Computed values

r2SCAN+rVV10 gives VNi3P3 (space group C2/m) an average volume per atom of 12.3 Å³ per atom.

DFT-r2SCAN gives monoclinic Ti2RuSi (space group Cm) an average volume per atom of 14.7 Å³ per atom.

DFT-r2SCAN gives hexagonal ZrB3 (space group P-62m) a calculated band gap E_g of 0.00 eV.

DFT-r2SCAN gives tetragonal Mn3FeNi4 (space group I4/mmm) a compression modulus of 155 GPa.

r2SCAN+rVV10 gives tetragonal Y2MoO6 (space group P-42_1m) a ΔE_f of -3.23 eV/atom.

G0W0@HSE06 with spin-orbit coupling predicts that cubic Sn3Sb4 (space group P-43m) has a signed inversion gap at the G0W0 level (negative when bands are inverted) of 0.88 eV, a G0W0 class margin of 0.88 eV and a lasting inversion energy from one-shot GW of 0.88 eV.

DFT-HSE06 predicts that K14AgBiO4(PO4)4 (space group P1) has a calculated band gap E_g of 3.14 eV.

DFT-r2SCAN gives orthorhombic TiOs3O8 (space group Immm) a mass per unit volume of 9.67 g/cm³, an atomization energy per atom of 5.89 eV/atom and a density of states at the Fermi level of 0.441 per eV per atom.